First-principles data

Q: What does PET-MAD-S 1.6 (machine-learned potential) give for Zn2Cd3SeS4 (space group Cm) (remark: without LO-TO splitting)?
A: The maximum zone-center phonon frequency (no LO-TO splitting) is 316 1/cm.

Q: What does r2SCAN give for CaInVF6 (space group P312) (remark: without LO-TO splitting)?
A: The maximum zone-center phonon frequency (no LO-TO splitting) is 500 1/cm.

Task: estimate the PBEsol result for B2 TiRu (space group Pm-3m) (remark: without LO-TO splitting).
Answer: maximum zone-center phonon frequency (no LO-TO splitting) 231 1/cm

Task: estimate the r2SCAN result for lanthanum scandium oxide (LaScO3) (space group P-6m2) (on the lattice of LaYO3) (remark: without LO-TO splitting).
Answer: maximum zone-center phonon frequency (no LO-TO splitting) 568 1/cm